Calculations on MoOCl4 [P-1] with r2SCAN+rVV10 yield an electron effective mass at 19° from the b axis of 3.7 m0, an electron effective mass m* along a direction tilted 21° from the reciprocal axis a* of 13 m0 and an electron effective mass at 6° from the normal to the ab plane of 34 m0. Calculations on SrMn(BO3)2 [R-3] with r2SCAN+U yield an effective mass of electrons in the (001) plane of 3.9 m0. Calculations on CaNiPd3O8 [R-3m] with r2SCAN+U yield an effective mass of electrons in the (001) plane of 1.5 m0 and a me* along c of 3.2 m0. With r2SCAN+rVV10, we obtain for C13H13AgN4O4S [P-1] a conduction-band effective mass at 27° from [1−10] of 31 m0. Calculations on C7H10N6O8 [C2/c] with r2SCAN+rVV10 yield an electron effective mass along the b axis of 3.3 m0 and a me* along c of 3.8 m0. Calculations on Sc2UO6 [P4_2/mnm] with r²SCAN yield an effective mass of electrons in the (001) plane of 25 m0. Calculations on C34H28CaN2O8P2 [C2] with r2SCAN+rVV10 yield an electron effective mass along the b axis of 2.0 m0 and a me* along c of 22 m0. With r2SCAN+rVV10, we obtain for BaCaZnP2 [Cmc2_1] a conduction-band effective mass along a of 0.16 m0, a me* along c of 0.70 m0 and an electron effective mass along the b axis of 1.0 m0. With r²SCAN, we obtain for Cs2CdSnF6 [P4/mmm] an effective mass of electrons in the (001) plane of 0.63 m0 and a me* along c of 0.40 m0. Calculations on KS2AtO8 [C2/m] with r²SCAN yield an electron effective mass along the b axis of 1.0 m0 and an electron effective mass at 7° from the normal to the ab plane of 27 m0. With r2SCAN+rVV10, we obtain for K2TiTeS2 [Cmcm] a me* along c of 0.33 m0, a conduction-band effective mass along a of 7.5 m0 and an electron effective mass along the b axis of 12 m0. Calculations on K2MgZr2Se6 [C2/m] with r2SCAN+rVV10 yield an electron effective mass along the b axis of 0.60 m0, an electron m* at 8° relative to the a axis of 0.78 m0 and an electron effective mass at 8° from the normal to the ab plane of 2.5 m0. Calculations on RbCdTiCl6 [Cc] with r2SCAN+U+rVV10 yield an electron effective mass along the b axis of 8.8 m0 and a conduction-band effective mass along a of 20 m0. With r2SCAN+rVV10, we obtain for C18H12N6NiS4 [P-1] an electron effective mass m* along a direction tilted 12° from the reciprocal axis a* of 4.7 m0, an effective electron mass at 13° to the c direction of 16 m0 and an electron effective mass at 19° from the normal to the ac plane of 17 m0. Calculations on Sr2La2MgMnO8 [P4/mmm] with r2SCAN+U yield an effective mass of electrons in the (001) plane of 0.29 m0. With r2SCAN+U, we obtain for NaCo3(HPO4)2(PO4) [C2/c] a me* along c of 48 m0.